[r2SCAN] Pt1 Zn1 Zr2 in Amm2: ε″ (interband, 0.5 eV) = 48, ε″ (interband, 0.75 eV) = 57, ε″ (interband, 1 eV) = 37, ε″ (interband, 1.25 eV) = 32, ε″ (interband, 1.5 eV) = 28, ε″ (interband, 2 eV) = 21
[r2SCAN] Ge3 P1 Se4 Y8 in R-3m: ε″ (interband, 0.5 eV) = 1.2, ε″ (interband, 0.75 eV) = 3.1, ε″ (interband, 1 eV) = 4.1, ε″ (interband, 1.25 eV) = 7.6, ε″ (interband, 1.5 eV) = 11, ε″ (interband, 2 eV) = 9.8
[r2SCAN] Rh1 Sn4 Zn1 in I4/mcm: ε″ (interband, 0.5 eV) = 84, ε″ (interband, 0.75 eV) = 55, ε″ (interband, 1 eV) = 42, ε″ (interband, 1.25 eV) = 39, ε″ (interband, 1.5 eV) = 37, ε″ (interband, 2 eV) = 31
[r2SCAN] Ge1 P2 Pd8 in C2/m: ε″ (interband, 3 eV) = 11, ε″ (interband, 5 eV) = 7.2
[r2SCAN] Li4 Pd1 Rh1 Tl2 in P-4m2: ε″ (interband, 3 eV) = 6.0, ε″ (interband, 5 eV) = 3.7
[r2SCAN] Ca4Ag3Au in Pmm2: ε″ (interband, 3 eV) = 3.5, ε″ (interband, 5 eV) = 3.3
[r2SCAN] Ca2MgIn5 in I4/mmm: ε″ (interband, 0.5 eV) = 79, ε″ (interband, 0.75 eV) = 74, ε″ (interband, 1 eV) = 67, ε″ (interband, 1.25 eV) = 49, ε″ (interband, 1.5 eV) = 33, ε″ (interband, 2 eV) = 15
[r2SCAN] Ca2 Cu1 Zn1 in Amm2: ε″ (interband, 0.5 eV) = 69, ε″ (interband, 0.75 eV) = 44, ε″ (interband, 1 eV) = 19, ε″ (interband, 1.25 eV) = 19, ε″ (interband, 1.5 eV) = 12, ε″ (interband, 2 eV) = 7.7
[r2SCAN] Cu2 Sc1 Sr1 in P4/mmm: ε″ (interband, 0.5 eV) = 59, ε″ (interband, 0.75 eV) = 40, ε″ (interband, 1 eV) = 16, ε″ (interband, 1.25 eV) = 13, ε″ (interband, 1.5 eV) = 7.7, ε″ (interband, 2 eV) = 10
[r2SCAN] Ga1 Ta1 Zr1 in Fmmm: ε″ (interband, 0.5 eV) = 46, ε″ (interband, 0.75 eV) = 38, ε″ (interband, 1 eV) = 36, ε″ (interband, 1.25 eV) = 27, ε″ (interband, 1.5 eV) = 26, ε″ (interband, 2 eV) = 20
[r2SCAN] NbNiAuAl in P4mm: ε″ (interband, 0.5 eV) = 56, ε″ (interband, 0.75 eV) = 34, ε″ (interband, 1 eV) = 19, ε″ (interband, 1.25 eV) = 12, ε″ (interband, 1.5 eV) = 11, ε″ (interband, 2 eV) = 18
[r2SCAN] Al2 Ba1 Zn2 in I4/mmm: ε″ (interband, 0.5 eV) = 21, ε″ (interband, 0.75 eV) = 17, ε″ (interband, 1 eV) = 16, ε″ (interband, 1.25 eV) = 22, ε″ (interband, 1.5 eV) = 24, ε″ (interband, 2 eV) = 21